r²SCAN run on Hg2CuTi-type Mn₂CoGe, (110) slab, 6.0 Å thick layer (remark: doubtful: it includes the strain energy of another functional's geometry) finished: surface energy = 1.12 J m-2
EAM (force field) run on TaMoFe₄ (space group P3̄m1), (101̄0) slab, 8.1 Å thick layer finished: surface energy = 2.38 J m-2
PBEsol+D3 run on MgCd₂Zn₃S₆ (space group P31m), (101̄0) slab, 17.6 Å thick layer (remark: doubtful: it includes the strain energy of another functional's geometry) finished: surface energy = 0.57 J m-2
r²SCAN run on TiRhPtAu (space group I4̄m2), (100) slab, 11.9 Å thick layer finished: surface energy = 2.15 J m-2
HSE06 run on BaHfSe₃ (space group Cmcm), (010) slab, 10.7 Å thick layer finished: surface energy = 0.23 J m-2
PBEsol run on Ti₂NbGe₆ (space group C222), (001) slab, 6.7 Å thick layer finished: surface energy = 1.79 J m-2
PBEsol run on Ru4Ni3 (space group C2/m), (001) surface, 7.6 Å film finished: surface energy = 2.91 J m-2
HISS run on Ru3Ir2NiAl2 (space group P4/mmm), (110) surface, 9.6 Å film (remark: doubtful: it includes the strain energy of another functional's geometry) finished: surface energy = 3.01 J m-2
HSE06 run on tetragonal cerium dicarbide, (110) slab, 7.9 Å thick layer (remark: doubtful: it includes the strain energy of another functional's geometry) finished: surface energy = 0.76 J m-2
vdW-DF2 run on rocksalt tin telluride (space group Fm3̄m), (112̄0) slab, 13.3 Å thick layer (remark: doubtful: it includes the strain energy of another functional's geometry) finished: surface energy = 0.18 J m-2
PBEsol+D3 run on RbLiBr₂ (space group Immm), (100) slab, 6.4 Å thick layer (remark: doubtful: it includes the strain energy of another functional's geometry) finished: surface energy = 0.35 J m-2
PBEsol run on Cs₂MgCl₄ (space group I4/mmm), (100) slab, 12.6 Å thick layer finished: surface energy = 0.20 J m-2
PET-OMat-S (machine-learned potential) run on Ta₃Nb₄Co₆ (space group R3̄m), (101̄1) slab, 12.6 Å thick layer finished: surface energy = 2.57 J m-2
BEEF-vdW run on Hf3Si2 (space group P4/mbm), (100) surface, 14.0 Å film (remark: doubtful: it includes the strain energy of another functional's geometry) finished: surface energy = 2.49 J m-2
r²SCAN run on Cr₂CoB₂ (space group P4/mbm), (101) slab, 7.8 Å thick layer finished: surface energy = 3.34 J m-2
PBEsol run on pentacopper silicide (space group P6̄2m), (101̄0) slab, 11.4 Å thick layer finished: surface energy = 1.77 J m-2
MS-PBEl run on Ti₆Ru₅Ir (space group Immm), (001) slab, 19.4 Å thick layer (remark: doubtful: it includes the strain energy of another functional's geometry) finished: surface energy = 2.68 J m-2
PET-OMat-S (machine-learned potential) run on CsSnSb (space group P6₃mc), (112̄0) slab, 9.0 Å thick layer finished: surface energy = 0.25 J m-2
r²SCAN run on PdZn₅ (space group Amm2), (010) slab, 5.6 Å thick layer finished: surface energy = 0.96 J m-2
HSE06 run on Mn₂ZnC (space group R3m), (112̄0) slab, 7.0 Å thick layer (remark: doubtful: it includes the strain energy of another functional's geometry) finished: surface energy = 1.73 J m-2
r²SCAN run on iron trialuminide (space group P4₂/mnm), (001) slab, 15.7 Å thick layer finished: surface energy = 2.29 J m-2
MACE-MPA-0 (machine-learned potential) run on Pb₂SnSe₃ (space group Cmmm), (100) slab, 9.1 Å thick layer finished: surface energy = 0.22 J m-2
HSE06 run on LaRu₂GeP (space group I4mm), (100) slab, 8.3 Å thick layer (remark: doubtful: it includes the strain energy of another functional's geometry) finished: surface energy = 1.87 J m-2
SevenNet-l3i5 (machine-learned potential) run on SrCoTeO5 (space group C2/c), (110) surface, 10.4 Å film finished: surface energy = 0.64 J m-2